Calculated properties

Task: estimate the PW6B95-D3(BJ)//ωB97X-D3(BJ) result for the gas-phase oxidative addition of SiH$_2$Cl$_2$ to Rh(Me-amd)(CO)$_2$, giving Rh(Me-amd)(SiH$_2$Cl)Cl(CO)$_2$ (Me-amd: N,N'-dimethylacetamidinate) (remark: the same calculation in ωB97M-V missed its lab check on activation energies; a lower saddle may exist).
Answer: activation enthalpy at 298 K (from separated reactants, singlet path) 73.1 kJ/mol

Task: estimate the ωB97M-V//ωB97X-D3(BJ) result for the gas-phase abstraction Sc(Me-amd)Cp2 + H → Sc(CH3NC(CH3)NCH2)Cp2 + H2 (Me-amd: N,N'-dimethylacetamidinate) (remark: this method missed its lab check on activation energies).
Answer: activation enthalpy at 298 K (from separated reactants, doublet path) 8.1 kJ/mol

Q: What does PW6B95-D3(BJ)//ωB97X-D3(BJ) give for the gas-phase silylation Sc(Me-amd)Cp2 + SiH4 → Sc(Me-amd)(SiH3)Cp + CpH (Me-amd: N,N'-dimethylacetamidinate) (remark: not checked against measurements; the saddle lies below the separated products)?
A: The activation enthalpy at 298 K (from separated reactants, singlet path) is 168.5 kJ/mol.

Q: What does ωB97M-V//ωB97X-D3(BJ) give for the formation of NiHF(CO)$_3$ from Ni(CO)$_3$ and HF by gas-phase oxidative addition (remark: this method missed its lab check on activation energies)?
A: The activation enthalpy at 298 K (from separated reactants, singlet path) is 152.4 kJ/mol.

Q: What does PW6B95-D3(BJ)//ωB97X-D3(BJ) give for the metathesis reaction SiBr$_4$ + SiH$_2$I$_2$ → SiBr$_3$I + SiH$_2$BrI in the gas phase (remark: not checked against measurements)?
A: The activation enthalpy at 298 K (from separated reactants, singlet path) is 156.5 kJ/mol.

Task: estimate the r²SCAN-D4//ωB97X-D3(BJ) result for the gas-phase reaction MoO2(acac)2 + C6H5OH → MoO(OC6H5)(acac)2(OH) (second reactant: a molecular model of a phenolic hydroxyl; surface modeled: an oxidised carbon mask, or a resist; acac: acetylacetonate) (remark: not checked against measurements).
Answer: activation enthalpy at 298 K (from separated reactants, singlet path) 62.9 kJ/mol

Q: What does ωB97M-V//ωB97X-D3(BJ) give for the gas-phase reaction between W(CH$_3$)$_6$ and atomic H yielding W(CH$_2$)(CH$_3$)$_5$ and H$_2$ by abstraction (remark: this method missed its lab check on activation energies)?
A: The activation enthalpy at 298 K (from separated reactants, doublet path) is 21.6 kJ/mol.

Q: What does PBE0-D3(BJ)//ωB97X-D3(BJ) give for the gas-phase ligand exchange SiH3N(CH3)2 + TiCl4 → SiH2ClN(CH3)2 + TiHCl3 (remark: not checked against measurements; the saddle lies below the separated products)?
A: The activation enthalpy at 298 K (from separated reactants, singlet path) is 37.6 kJ/mol.

Q: What does PBE0-D3(BJ)//ωB97X-D3(BJ) give for the gas-phase silylation MoHCp(CO)3 + Si2H6 → Mo(SiH3)Cp(CO)3 + SiH4 (remark: not checked against measurements)?
A: The activation enthalpy at 298 K (from separated reactants, singlet path) is 253.3 kJ/mol.

Q: What does r²SCAN-D4//ωB97X-D3(BJ) give for the gas-phase conversion of Pt(NH$_2$)F$_5$ to Pt(NH$_2$)$_2$F$_4$ via protonolysis by NH$_3$ with release of HF (remark: the same calculation in ωB97M-V missed its lab check on activation energies; strong spin-orbit coupling is left out)?
A: The activation enthalpy at 298 K (from separated reactants, triplet path) is 35.1 kJ/mol.

Task: estimate the PW6B95-D3(BJ)//ωB97X-D3(BJ) result for the gas-phase reaction Hf(CH3O)(MeCp)2(CH3) + SiH3NHSiH3 → Hf(N(SiH3)2)(CH3O)(MeCp)2 + CH4 (second reactant: a molecular model of an imide bridge; surface modeled: silicon nitride) (remark: not checked against measurements).
Answer: activation enthalpy at 298 K (from separated reactants, singlet path) 57.6 kJ/mol

Task: estimate the ωB97M-V//ωB97X-D3(BJ) result for the gas-phase protolysis MgCp2 + CH3OH → Mg(CH3O)Cp + CpH (remark: this method missed its lab check on activation energies; the saddle lies below the separated products).
Answer: activation enthalpy at 298 K (from separated reactants, singlet path) 18.1 kJ/mol

Task: estimate the r²SCAN-D4//ωB97X-D3(BJ) result for the reaction of VOCl$_3$ with Si$_2$Cl$_6$ to form VO(SiCl$_3$)Cl$_2$ and SiCl$_4$ in the gas phase (remark: not checked against measurements).
Answer: activation enthalpy at 298 K (from separated reactants, singlet path) 226.8 kJ/mol

Task: estimate the CCSD(T)//ωB97X-D3(BJ) result for the metathesis reaction SiHCl$_3$ + SnCl$_4$ → SiCl$_4$ + SnHCl$_3$ in the gas phase (remark: not checked against measurements; its basis overbinds saddles with such heavy atoms, so the barrier is probably too low).
Answer: activation enthalpy at 298 K (from separated reactants, singlet path) 151.3 kJ/mol

Q: What does ωB97M-V//ωB97X-D3(BJ) give for the gas-phase reaction MoCl5 + Si(OH)(NH2)3 → Mo(OSi(NH2)3)Cl4 + HCl (second reactant: a molecular model of a silanol on nitride; surface modeled: silicon nitride) (remark: not checked against measurements; another of the model's groups binds in the highest saddle, which may lie too low)?
A: The activation enthalpy at 298 K (from separated reactants, doublet path) is -39.7 kJ/mol.

Q: What does CCSD(T)//ωB97X-D3(BJ) give for the gas-phase silylation SiH2I2 + SiH2Cl2 → SiHCl2SiHI2 + H2 (remark: not checked against measurements; its basis overbinds saddles with such heavy atoms, so the barrier is probably too low)?
A: The activation enthalpy at 298 K (from separated reactants, singlet path) is 270.3 kJ/mol.

Task: estimate the CCSD(T)//ωB97X-D3(BJ) result for the gas-phase conversion of YCl$_3$ to Y(HCOO)Cl$_2$ via protonolysis by HCOOH with release of HCl (remark: the same calculation in ωB97M-V missed its lab check on activation energies; the saddle lies below the separated products; its basis overbinds saddles with such heavy atoms, so the barrier is probably too low).
Answer: activation enthalpy at 298 K (from separated reactants, singlet path) -81.8 kJ/mol

Q: What does PW6B95-D3(BJ)//ωB97X-D3(BJ) give for the gas-phase oxidative addition RhCl3 + HBr → RhHBrCl3 (remark: the same calculation in ωB97M-V missed its lab check on activation energies; a ground state's spin is unsure)?
A: The activation enthalpy at 298 K (from separated reactants, triplet path) is 56.9 kJ/mol.

Q: What does PW6B95-D3(BJ)//ωB97X-D3(BJ) give for the homogeneous gas-phase step Al(N(CH$_3$)$_2$)3 + NH$_2$ ⟶ NH$_3$ + Al(CH$_3$NCH$_2$)(N(CH$_3$)$_2$)2 (remark: the same calculation in ωB97M-V missed its lab check on activation energies; the saddle lies below the separated products)?
A: The activation enthalpy at 298 K (from separated reactants, doublet path) is -112.2 kJ/mol.

Q: What does ωB97M-V//ωB97X-D3(BJ) give for the gas-phase protolysis SiH(N(CH3)2)3 + HBr → SiBr(N(CH3)2)3 + H2 (remark: this method missed its lab check on activation energies)?
A: The activation enthalpy at 298 K (from separated reactants, singlet path) is 92.8 kJ/mol.

Q: What does PBE0-D3(BJ)//ωB97X-D3(BJ) give for the gas-phase protolysis Si(CH3)4 + PH3 → CH3Si(CH3)2PH2 + CH4 (remark: the same calculation in ωB97M-V missed its lab check on activation energies)?
A: The activation enthalpy at 298 K (from separated reactants, singlet path) is 262.9 kJ/mol.

Q: What does PW6B95-D3(BJ)//ωB97X-D3(BJ) give for the gas-phase abstraction Ru(CH2CHCH2)2(cod) + CH3 → Ru(cyclo[CH2CH2CHCHCH2CHCHCH])(CH2CHCH2)2 + CH4 (cod: 1,5-cyclooctadiene) (remark: the same calculation in ωB97M-V missed its lab check on activation energies)?
A: The activation enthalpy at 298 K (from separated reactants, doublet path) is 23.1 kJ/mol.

Q: What does PBE0-D3(BJ)//ωB97X-D3(BJ) give for the gas-phase addition RuOF4 + HBr → Ru(OH)BrF4 (remark: not checked against measurements; spin-contaminated; a far lower saddle may exist)?
A: The activation enthalpy at 298 K (from separated reactants, singlet path) is 112.5 kJ/mol.

Q: What does ωB97M-V//ωB97X-D3(BJ) give for the gas-phase conversion of WCl$_5$ to W(OOH)Cl$_4$ via protonolysis by H$_2$O$_2$ with release of HCl (remark: this method missed its lab check on activation energies; strong spin-orbit coupling is left out)?
A: The activation enthalpy at 298 K (from separated reactants, doublet path) is 9.4 kJ/mol.